Crystal; Symmetry; Case; Theory; Remark; Result
dysprosium silver telluride DyAgTe₂; P4̄2₁m, No. 113; free holes; r²SCAN + spin-orbit coupling; The undoped crystal's own electrons and holes change the coefficient by 10 μV/K or more up to 10¹⁸ per cm³ at 900 K, and the second set's often at heavier doping and lower temperature too. Those values hang on the gap, and on giving electrons and holes the same relaxation time. r2SCAN usually makes a gap too narrow. In the DFT code and without spin-orbit coupling, HSE06 gives these bands a gap of 1.42 eV; "maximum power factor per unit relaxation time (PF/τ) for Seebeck magnitudes ≥ 100 μV/K at room temperature 5.9 ×10¹⁰ W/(m K² s); maximum power factor per unit relaxation time (PF/τ) for Seebeck magnitudes ≥ 100 μV/K at 600 K 21 ×10¹⁰ W/(m K² s)"
lithium gold fluoride LiAuF₆; R3̄, No. 148; -; HSE06 hybrid DFT; -; "clamped-ion dielectric permittivity ε(∞) 2.63; optical index n 1.62; Δn 0.005; R (below E_g) 0.056; electronic dipole polarizability 8.15 Å³ per formula unit"